First-principles data

1. Sr4ZnSn8 (#25): r2SCAN states at Fermi level with spin-orbit coupling 0.42 per eV per atom
2. Ti2WCu (#225): r2SCAN states at Fermi level with spin-orbit coupling 0.77 per eV per atom, cohesive energy with spin-orbit coupling 5.19 eV/atom
3. Ba2Au (#164): r2SCAN+rVV10 states at Fermi level with spin-orbit coupling 0.87 per eV per atom
4. HfNbAl4 (F-43m): r2SCAN states at Fermi level with spin-orbit coupling 0.33 per eV per atom, cohesive energy with spin-orbit coupling 4.89 eV/atom
5. BaRh2Sn2 (#139): r2SCAN states at Fermi level with spin-orbit coupling 0.34 per eV per atom
6. Ag2AuGa2 (C2/c): r2SCAN states at Fermi level with spin-orbit coupling 0.27 per eV per atom
7. La3NiSn3 (#12): r2SCAN states at Fermi level with spin-orbit coupling 0.64 per eV per atom
8. NiAlSn (#216): r2SCAN states at Fermi level with spin-orbit coupling 0.33 per eV per atom
9. SrPd5Sn2 (#71): r2SCAN states at Fermi level with spin-orbit coupling 0.48 per eV per atom
10. BaMg11Au (#12): r2SCAN states at Fermi level with spin-orbit coupling 0.45 per eV per atom
11. Au2In3Sn (#160): r2SCAN states at Fermi level with spin-orbit coupling 0.32 per eV per atom
12. RhPtBi6 (#12): r2SCAN+rVV10 states at Fermi level with spin-orbit coupling 0.57 per eV per atom
13. Mn2Co2RhIrAl2 (#115): r2SCAN states at Fermi level with spin-orbit coupling 0.44 per eV per atom, cohesive energy with spin-orbit coupling 4.89 eV/atom
14. LaVSb3 (#57): r2SCAN+rVV10 states at Fermi level with spin-orbit coupling 0.42 per eV per atom
15. ZrIrP (#11): r2SCAN states at Fermi level with spin-orbit coupling 0.28 per eV per atom, cohesive energy with spin-orbit coupling 6.35 eV/atom
16. SrTiSb2 (#166): r2SCAN+rVV10 states at Fermi level with spin-orbit coupling 0.29 per eV per atom
17. YHfCu (#63): r2SCAN states at Fermi level with spin-orbit coupling 0.66 per eV per atom, cohesive energy with spin-orbit coupling 4.77 eV/atom
18. Ti3TaRh2 (P4/mmm): r2SCAN states at Fermi level with spin-orbit coupling 0.68 per eV per atom, cohesive energy with spin-orbit coupling 5.91 eV/atom
19. MgAg7Zn2Sb2 (#65): r2SCAN states at Fermi level with spin-orbit coupling 0.28 per eV per atom
20. Hf2V3Ga (#166): r2SCAN states at Fermi level with spin-orbit coupling 1.09 per eV per atom
21. Ca2Ni4SbAs3 (#115): r2SCAN states at Fermi level with spin-orbit coupling 0.57 per eV per atom
22. Ni3Pt4In (Pmma): r2SCAN states at Fermi level with spin-orbit coupling 0.73 per eV per atom
23. BaPd2GaSn (#129): r2SCAN states at Fermi level with spin-orbit coupling 0.62 per eV per atom
24. MgTiIrPt (F-43m): r2SCAN states at Fermi level with spin-orbit coupling 0.63 per eV per atom, cohesive energy with spin-orbit coupling 5.30 eV/atom
25. UNiZn (#189): r2SCAN states at Fermi level with spin-orbit coupling 0.76 per eV per atom
26. Ba2ScTeO6 (#225): r2SCAN states at Fermi level with spin-orbit coupling 0.29 per eV per atom
27. Zr2TaZn (P4/mmm): r2SCAN states at Fermi level with spin-orbit coupling 1.03 per eV per atom, cohesive energy with spin-orbit coupling 5.10 eV/atom
28. Ba2Pt6ZnB (R-3m): r2SCAN states at Fermi level with spin-orbit coupling 0.37 per eV per atom
29. Ir2AuIn4 (#166): r2SCAN states at Fermi level with spin-orbit coupling 0.45 per eV per atom
30. La4IrSeS2 (P2/m): r2SCAN+rVV10 states at Fermi level with spin-orbit coupling 0.59 per eV per atom
31. Sc5Bi2Sb2 (#64): r2SCAN states at Fermi level with spin-orbit coupling 0.43 per eV per atom
32. MgPtIn4 (I4/mcm): r2SCAN states at Fermi level with spin-orbit coupling 0.36 per eV per atom